DFT results

When the Cl_O defect in amorphous InGaZnO4 with a low mass density of 5.53 g cm⁻³ is calculated with HISS (remark: a learned potential made the glass; not checked against measurements; some of its traps are shallow in r2SCAN, and may ionise in a larger cell), the σ[ε(+1/-1)], site-to-site is 0.13 eV.

We ran HISS on interstitial O in amorphous In-Ga-Zn oxide (In:Ga:Zn = 1:1:2) (remark: a learned potential made the glass; not checked against measurements, and a related check on crystals missed) and found that its σ[ε(0/-2)], site-to-site is 0.28 eV and its std. dev. among sites of the 0/-2 transition energy level w.r.t. the VBM is 0.32 eV.

When an O vacancy holding two H in amorphous In-Ga-Zn oxide (In:Ga:Zn = 1:1:4) is calculated with DFT-HSE06 (remark: a learned potential made the glass; not checked against measurements; the RPA puts such levels lower in energy), the σ[ε(+2/0)], site-to-site is 0.21 eV and the standard deviation among sites of the charge-state transition level (+2/0), after any energetically downhill hop in either charge state is 0.23 eV.

When interstitial oxygen in amorphous indium gallium zinc oxide (In:Ga:Zn = 10:1:1) is calculated with DFT-r2SCAN (remark: a learned potential made the glass; not checked against measurements, and a related check on crystals missed), the σ[ε(0/-2)], site-to-site is 0.17 eV and the std. dev. among sites of the 0/-2 transition energy level w.r.t. the VBM is 0.17 eV.